First-principles data

| Crystal | Space group | Case | Functional | Result |
|---|---|---|---|---|
| GaAl4As5 | R3m | +1.2% biaxial strain in the (0001) plane | PET-MAD-S 1.6 (machine-learned potential) | energy relative to the unstrained cell 3.210 meV/atom; mean in-plane stress, positive in tension 1.810 GPa |
| cubic lanthanum oxyfluoride | F-43m | - | PET-OMAD-S+D3(BJ) (machine-learned potential) | bulk modulus 217 GPa |
| ordered In0.5Ga0.5Se | P-6m2 | in the InGaS2 lattice | PBE+D3(BJ) | mean distance to the nearest neighbour 2.507 Å; mean distance from the Se site to its 3 nearest neighbours 2.519 Å |
| C15 HfZn2 | - | - | WC | density of states within about 0.2 eV of the Fermi level 1.122 states/eV per atom |